First-principles data

compound  case  theory  remark  ΔGr (T = 25 °C, pi = 1 bar for every gas) [eV]  ΔGr (T = 400 °C, pi = 1 bar for every gas) [eV]  ΔGr (T = 900 °C, pi = 1 bar for every gas) [eV]
B- and P-doped silica glass with B:P:Si = 3:2:14 (simulated as Si₂₈B₆P₄O₇₅)  reaction Si-O + HCl → Si-Cl + H-O of one molecule with one Si-O bond, representative scissile bond of 1.61 Å, attacked Si center 4-fold coordinated by O, departing O 2-fold by Si with a bond angle of 150°  r2SCAN+rVV10  this method missed its lab check on reaction energies; the glass is a bond-switching model  1.47  2.03  2.75
amorphous-phase LaAlO₃  reaction Al-O + CH3OH → Al-OCH3 + H-O of one molecule with one Al-O bond, one representative bond, r = 1.75 Å, attacked atom Al (neighbors O ×4), leaving atom O (neighbors Al ×2, La ×2, angles to the bond 85°/121°/126°)  r2SCAN+rVV10  this method missed its lab check on reaction energies; a learned potential made the glass; other bonds change too; the search is unsure in glasses with a metal; the attacked bond doesn't fully break  2.92  3.68  4.64